Simulation summary

[DFT (PBEsol)] LiBeP (P-6m2): formation enthalpy = 0.18 eV atom⁻¹
[DFT (PBEsol)] RbCdYBr3Cl3 (P1): arithmetic mean of the Voigt and Reuss shear moduli = 4.88 GPa, Young's modulus E in the Hill approximation = 13.02 GPa, highest Γ-point phonon frequency of the simulation cell = 256.8 cm^-1, energy of mixing ΔE_mix (reference states: RbCdYBr6 and RbCdYCl6, both in space group P312) = -0.979 meV per atom, Poisson's ratio νH in the Hill approximation = 0.333, longitudinal sound velocity vl (polycrystalline) = 2.396 km/s
[DFT (r2SCAN)] AuTiZr2 (#123), biaxially strained by +1.6% in the (100) plane, cell otherwise fixed: minimum optical phonon frequency ω_min at the Γ point (imaginary modes negative) = 81.75 cm^-1
[DFT-LDA] PbCdF6 (#148): formation enthalpy = -2.13 eV atom⁻¹